At the r2SCAN level, TiPt2Al5 [P2/m] shows a mean distance from the Pt site to its 12 nearest neighbours of 2.773 Å.

According to r2SCAN, intermetallic Cr3Pt7 [No. 12] has a mean distance from the Pt site to its 12 nearest neighbours of 2.759 Å.

According to r2SCAN, hafnium titanium platinum antimonide (Hf2Ti4PtSb) [No. 6] has a mean distance from the Pt site to its 12 nearest neighbours of 2.908 Å.

At the PBEsol level, Pt3AgCu4 [P2/m] shows a mean distance from the Pt site to its 12 nearest neighbours of 2.693 Å.

At the PBEsol level, Fe2PdPt6 [C2/m] shows a mean distance from the Pt site to its 12 nearest neighbours of 2.731 Å.

According to PBEsol, intermetallic CoPt2Ni6 [No. 12] has a mean distance from the Pt site to its 12 nearest neighbours of 2.560 Å.

At the r2SCAN level, intermetallic Li3MgPt4Zn4 [No. 8] shows a mean distance from the Pt site to its 12 nearest neighbours of 2.701 Å.

At the PBEsol level, intermetallic FePt2Ni [No. 10] shows a mean distance from the Pt site to its 12 nearest neighbours of 2.659 Å.

At the r2SCAN level, ZnPtAg3 [Cm] shows a mean distance from the Pt site to its 12 nearest neighbours of 2.838 Å.

According to PBEsol, intermetallic Ru4PtRh3Co6 [No. 6] has a mean distance from the Pt site to its 12 nearest neighbours of 2.650 Å.

According to PBEsol, Co3PtNi4 [Cm] has a mean distance from the Pt site to its 12 nearest neighbours of 2.540 Å.

According to PBEsol, intermetallic Pt3Cu7 [No. 8] has a mean distance from the Pt site to its 12 nearest neighbours of 2.666 Å.